Calculated properties

Task: estimate the r2SCAN result for TaMo4 intermetallic (I4/mmm, no. 139).
Answer: principal component of the electric field gradient at the tantalum site 3.42 ×10²¹ V/m², electric field gradient asymmetry η at the tantalum nucleus 0.00, absolute value of the nuclear quadrupole coupling constant of tantalum 262 MHz and highest-frequency Ta NQR line 56.2 MHz

Task: estimate the r2SCAN result for BaPdSn6 intermetallic (P4/mmm, no. 123).
Answer: reflectance at 450 nm 64 %, reflectance at 550 nm 62 %, reflectance at 633 nm 63 % and reflectance at 650 nm 63 %

Task: estimate the r2SCAN result for TiCo4Al3 intermetallic (I4/mmm, no. 139).
Answer: L* value 74, CIELAB a* (+ red, − green) -2, colour coordinate b* -2 and chroma C* 3

Task: estimate the r2SCAN+U result for lead iron oxide (PbFeO4) (P2/c, no. 13).
Answer: Pugh's ratio B/G 2.46, speed of sound (longitudinal) 5.42 km/s, transverse wave speed c_T 2.78 km/s, average sound velocity 3.12 km/s, Debye temp. 411 K and κ_min 1.2 W m⁻¹ K⁻¹

Task: estimate the r2SCAN result for Sc5Mg4Ti intermetallic (P4/mmm, no. 123).
Answer: imaginary part of the interband dielectric function at 3 eV 9.7 and imaginary part of the interband dielectric function at 5 eV 6.1

Q: What does r2SCAN shifted to the HSE06 gap + spin-orbit coupling give for Cs3Bi2Br9 (P-3m1)?
A: The n_⊥c (λ = 589 nm) is 2.36 and the refractive index along the c axis at 589 nm is 2.38.

Q: What does r2SCAN give for Nb2NiAu intermetallic (P4/mmm, no. 123)?
A: The ħω_p (intraband, unscreened) is 5.91 eV, the unscreened plasma energy (minimum over polarisation directions) is 4.92 eV, the lowest plasmon energy is 14.28 eV, the localised surface plasmon Q factor (−ε_1/ε_2) for 633 nm light is 0.53, the solar absorptance α_s (opaque) is 34 % and the visible light transmission (VLT) through a 10 nm film is 24 %.

Task: estimate the r2SCAN+U+rVV10 result for RbMnBr3 (P63cm).
Answer: electron effective mass in the ab plane 6.4 m₀ and electron effective mass along the c axis 42 m₀